crystal, symmetry, case, functional, remark, surface formation energy [J m-2]
Cs₄CI₃(101̄0), No. 166, -, r2SCAN meta-GGA, -, 0.1
PbSnSe2, R-3m, (21-34) surface, r2SCAN+rVV10, -, 0.4
MgTi₄V₇O₁₆(101̄7), No. 166, -, r2SCAN+U, -, 1.7
ZnInSnSb₃(101̄1), No. 156, -, r2SCAN meta-GGA, -, 0.5
Ag₃BiCl₇(401̄), No. 8, -, r2SCAN+rVV10, may be polar, 0.2
Y₄AuTe₃(010), No. 65, -, r2SCAN+rVV10, -, 0.8
Al3O3N, R-3m, (02-21) surface, r2SCAN meta-GGA, -, 2.2
GaSn₄Sb(202̄1), No. 186, -, r2SCAN+rVV10, -, 0.7